Calculated properties

We ran r2SCAN on magnesium scandium hafnium nitride (MgSc4HfN6) (space group C2/m, monoclinic) and found that its E_f is -2.0 eV atom⁻¹.

When a (01-15)-oriented Ba1 O6 Pb1 Sc1 Ta1 surface (space group R3m, rhombohedral) is calculated with r2SCAN, the surface energy γ is 1.2 J/m2.

We ran r2SCAN+U on titanium ruthenium oxide (Ti23RuO48) (space group Cm, monoclinic) (remark: the magnetic order is undecided) and found that its magnetic moment per atom is 0.0 μ_B/atom.

When the (0001) surface of titanium tantalum tin carbide (Ti8Ta4Sn5C8) (space group P-6m2, hexagonal) is calculated with r2SCAN, the surface energy γ is 0.6 J/m2.

When B6 Cu1 Ge1 (space group Cmce, orthorhombic) is calculated with r2SCAN, the density is 4.54 g/cm³, the energy above the convex hull of competing phases is 87 meV per atom and the atomization energy per atom is 5.51 eV atom⁻¹.

We ran HSE06 on dibarium titanate (space group P21/c, monoclinic) and found that its calculated VBM–CBM gap is 5.7 eV.

We ran r2SCAN on the (10-14) surface of strontium zirconium nitride (SrZrN2) (space group R-3m, rhombohedral) and found that its surface energy γ is 0.8 J/m2.

When La2AlO3N (space group I4mm) is calculated with r2SCAN, the shear modulus μ is 99 GPa and the E-modulus is 252 GPa.